Simulation summary

FeAgF4 (Cmcm) was studied in r2SCAN+U, where its total magnetic moment per atom equals 0.00 μB per atom.
MoWGaO6 (Pc) was studied in r2SCAN+U and HSE06, where its maximum longitudinal piezoelectric coefficient e33* equals 0.53 C/m², its largest longitudinal piezoelectric modulus d equals 1.6 pC/N, its maximum piezoelectric strain constant in shear equals 3.0 pC/N, its abs(dh) equals 1.1 pC/N, its maximum longitudinal piezoelectric voltage coefficient equals 6.5 mV m/N and its highest electromechanical coupling constant K² (thickness mode) equals 0.3 %.
Within r2SCAN + SOC, tetragonal PtO (remark: The undoped crystal's own electrons and holes change the coefficient by 10 μV/K or more up to 10²⁰ per cm³ at 300 K, up to 10²¹ at 600 K and up to 10²¹ at 900 K, and the second set's often at heavier doping and lower temperature too. Those values hang on the overlap, and on giving electrons and holes the same relaxation time. r2SCAN can close a real gap) is found to have an undoped electrical conductivity over relaxation time at 300 K of 8.1 ×10¹⁸ per Ω m s, an undoped electrical conductivity over relaxation time at 600 K of 15 ×10¹⁸ per Ω m s and an undoped electrical conductivity over relaxation time at 900 K of 25 ×10¹⁸ per Ω m s.
Within HSE06 + SOC, hole transport in sulvanite VCu3S4 (P-43m) is found to have a Seebeck coefficient S at T = 300 K and doping concentration 1e+18 cm⁻³ of 579 μV K⁻¹, a Seebeck coefficient S at T = 300 K and doping concentration 1e+19 cm⁻³ of 384 μV K⁻¹, a Seebeck coefficient S at T = 300 K and doping concentration 1e+20 cm⁻³ of 204 μV K⁻¹ and a Seebeck coefficient S at T = 300 K and doping concentration 1e+21 cm⁻³ of 72 μV K⁻¹.
Within HSE06 + SOC, n-type carriers in Zn2SeS (R3m) is found to have a Seebeck coefficient S at T = 300 K and doping concentration 1e+18 cm⁻³ of -270 μV K⁻¹, a Seebeck coefficient S at T = 300 K and doping concentration 1e+19 cm⁻³ of -104 μV K⁻¹ and a Seebeck coefficient S at T = 300 K and doping concentration 1e+20 cm⁻³ of -27 μV K⁻¹.
AlMnSm3S7 (P63) was studied in r2SCAN and HSE06 (remark: signs depend on the cell's orientation), where its d14 equals -0.5 pC/N, its d15 equals 1.0 pC/N, its d31 equals 8.2 pC/N and its d33 equals -25.5 pC/N.
Within r2SCAN+rVV10, SrK3Rb3I8 (R-3m) is found to have an rms thermal displacement of Rb atoms parallel to c at 298 K of 0.176 Å, a square root of the mean-square displacement (MSD) of Rb along an axis normal to c at 298 K of 0.205 Å, an rms thermal displacement of K atoms parallel to c at 298 K of 0.209 Å, a square root of the mean-square displacement (MSD) of K along an axis normal to c at 298 K of 0.189 Å, an rms thermal displacement of Sr atoms parallel to c at 298 K of 0.176 Å and a square root of the mean-square displacement (MSD) of Sr along an axis normal to c at 298 K of 0.178 Å.
Within HSE06 + SOC, n-type carriers in GeTa2O6 (Cc) is found to have a Seebeck coefficient S at T = 300 K and doping concentration 1e+18 cm⁻³ of -697 μV K⁻¹, a Seebeck coefficient S at T = 300 K and doping concentration 1e+19 cm⁻³ of -499 μV K⁻¹, a Seebeck coefficient S at T = 300 K and doping concentration 1e+20 cm⁻³ of -303 μV K⁻¹ and a Seebeck coefficient S at T = 300 K and doping concentration 1e+21 cm⁻³ of -118 μV K⁻¹.